Simulation summary

In experiments on PdBiTe (P213), the band gap is 0 eV (cobaltite type, a metal, no gap). At the HSE06 level, michenerite (PdBiTe) shows a computed energy gap of 0.00 eV.
According to r²SCAN+rVV10, NpLa3Tl3S8 (space group R-3m, No. 166) has a computed energy gap of 1.30 eV.
According to HSE06, BiAg5Ba2S6 (space group C2/m, No. 12) has a computed energy gap of 2.05 eV.
According to r2SCAN, In4Zn (space group I4/m, No. 87) has a computed energy gap of 0.00 eV.
At the HSE06 level, C5H16Cl2O9P2Zn (space group P-1) shows a computed energy gap of 6.26 eV.
According to r2SCAN, HfTiP2 (space group P-3m1) has a computed energy gap of 0.00 eV.
According to HSE06, AuAgPd (space group C2/m, No. 12) has a computed energy gap of 0.00 eV.
According to HSE06, Cu3Rh3S8 (space group R-3m) has a computed energy gap of 0.00 eV.
At the r2SCAN level, FeCrB (space group C2/m, No. 12) shows a computed energy gap of 0.00 eV.
According to HSE06, cesium tetrabromocuprate (space group Pnma, No. 62) has a computed energy gap of 1.92 eV.
According to r2SCAN, Ir2Ta (space group C2/m, No. 12) has a computed energy gap of 0.00 eV.
According to HSE06, C12H9BrN2O2S (space group P-1, No. 2) has a computed energy gap of 3.40 eV.
At the HSE06 level, C10H11NOS (space group P-1, No. 2) shows a computed energy gap of 4.80 eV.
At the r2SCAN level, Ir5Ru2Ni2 (space group P-1, No. 2) shows a computed energy gap of 0.00 eV.
According to r2SCAN, Bi2W3O16Te2 (space group C2/c, No. 15) has a computed energy gap of 3.38 eV.
At the HSE06 level, SnAcCsS4 (space group P2_1/m, No. 11) shows a computed energy gap of 3.33 eV.